Q: What does LAK ΔSCF on r2SCAN geometries give for an In atom (with a share of the trapped electrons; neighbours O at 2.06, 2.11, 2.14 and 2.25 Å; nearest metal Ga at 2.77 Å; 1.98 Å from the defect) at an O vacancy (charge 0; the missing O was bonded to 2 In, 1 Ga and 1 Zn; nearest metals Ga at 1.5 Å, Zn at 1.8 Å, In at 2.0 Å, In at 2.5 Å and Zn at 3.3 Å) in InGaZnO4 (amorphous, quench rate = 3 K/ps) (remark: not checked against measurements; a learned potential made the glass)?
A: The ΔBE(In 3d) relative to the In mean in the defect-free film is -0.20 eV.

Task: estimate the r2SCAN ΔSCF result for an In atom (with a share of the trapped electrons; neighbours O at 2.01, 2.15 and 2.17 Å; nearest metal In at 2.73 Å; 5.79 Å from the defect) at interstitial H (charge -1; as a hydroxyl; nearest metals In at 2.6 Å, In at 2.7 Å, In at 2.8 Å, In at 2.9 Å and In at 3.0 Å) in In2O3 (amorphous) (remark: not checked against measurements; a learned potential made the glass; metals trap two of the electrons, and in HSE06 such forms are almost never as stable as charge +1; includes a lasting rearrangement of the glass; without the cell's charged background, about 0.2 eV higher per unit of positive charge).
Answer: ΔBE(In 3d) relative to the In mean in the defect-free film 0.07 eV